{"compound": "Y6Ge2TeS3", "space_group": "C2/m, monoclinic", "method": "DFT-r2SCAN", "unscreened plasma energy of free electrons [eV]": 3.51, "least unscreened plasma energy over polarisations [eV]": 2.83, "lowest plasmon [eV]": 16.38, "sunlight absorbed by an opaque piece [%]": 62, "daylight through a 10 nm film [%]": 47, "width of hyperbolic range [eV]": 0.00}
{"compound": "Sr2Rh4Sb3", "space_group": "Cmce, orthorhombic", "method": "DFT-r2SCAN", "states at the Fermi level [per eV per atom]": 0.62}
{"compound": "V2FeNi", "space_group": "P4/mmm, tetragonal", "method": "DFT-r2SCAN", "volume [Å³/atom]": 12}
{"compound": "Ni2CuZn6", "space_group": "P-3m1", "method": "DFT-r2SCAN", "interband ε2 (0.5 eV)": 46, "interband ε2 (0.75 eV)": 20, "interband ε2 (1 eV)": 10, "interband ε2 (1.25 eV)": 6.5, "interband ε2 (1.5 eV)": 7.2, "interband ε2 (2 eV)": 7.6}
{"compound": "Sc2O2(SeO3)", "space_group": "P21/c, monoclinic", "method": "DFT-HSE06", "calculated least direct gap [eV]": 5.89, "calculated band gap with spin-orbit coupling [eV]": 5.81}
{"compound": "CaAcRhZn", "space_group": "Amm2, orthorhombic", "method": "DFT-r2SCAN", "absorption of a small sphere in water (400 to 700 nm) [μm²/μm³]": 19, "absorption of a small sphere in water (700 to 1350 nm) [μm²/μm³]": 6.1}
{"compound": "Ta2O5", "space_group": "P2/m", "method": "DFT-r2SCAN", "electron density of states mass [m_e]": 1.0, "effective density of conduction states at 300 K [per cm³]": 2.7e+19, "distance to the next conduction band [eV]": 0.02, "hole mass [m_e]": 2.5, "hole density of states mass [m_e]": 1.8, "effective density of valence states at 300 K [per cm³]": 6.3e+19}
{"compound": "Ra2PrNbO6", "space_group": "C2/m, monoclinic", "method": "DFT-r2SCAN", "hole mass (at 3° from the normal to the bc plane) [m_e]": 3.5, "hole mass (at 3° from c) [m_e]": 4.0, "hole mass (along b) [m_e]": 4.1}
{"compound": "Sn3Sb2Se", "space_group": "P21/c, monoclinic", "system": "Mössbauer hyperfine parameters of 119Sn", "method": "r2SCAN+rVV10", "mean isomer shift against CaSnO3 or SnO2 [mm/s]": 2.82}
{"compound": "InCrSbO6", "space_group": "P42nm, tetragonal", "method": "r2SCAN+U", "gap slope with pressure [meV/GPa]": 7.7, "calculated gap slope with log volume [eV]": -1.63, "calculated least direct gap slope with log volume [eV]": -1.65, "log moment slope with log volume": 0.74, "hydrostatic bulk modulus [GPa]": 213}
{"compound": "HfCoAs2", "space_group": "P4/nmm, tetragonal", "method": "DFT-r2SCAN", "formation energy [eV/atom]": -0.6}
{"compound": "Sr3InN3", "space_group": "P63/m", "method": "DFT-HSE06", "calculated least direct gap [eV]": 1.32, "calculated band gap with spin-orbit coupling [eV]": 1.17}
{"compound": "C6H10N4", "space_group": "P21/c, monoclinic", "method": "r2SCAN+rVV10", "mean Bader charge (C) [e]": 0.24, "mean Bader charge (H) [e]": 0.34, "mean Bader charge (N) [e]": -1.21}
{"compound": "Ba2LuInSe5", "space_group": "Cmc21, orthorhombic", "method": "r2SCAN+rVV10", "shear modulus [GPa]": 23.7, "Young's modulus [GPa]": 59.6, "Poisson ratio": 0.26, "density [g/cm³]": 6.04, "hydrostatic bulk modulus [GPa]": 40.3, "universal anisotropy index": 0.44}
{"compound": "Sc4W2Zn3C3", "space_group": "C2/c", "method": "DFT-r2SCAN", "states at the Fermi level [per eV per atom]": 0.45}
{"compound": "La5P4Te", "space_group": "Immm, orthorhombic", "method": "r2SCAN+rVV10", "formation energy [eV/atom]": -1.8}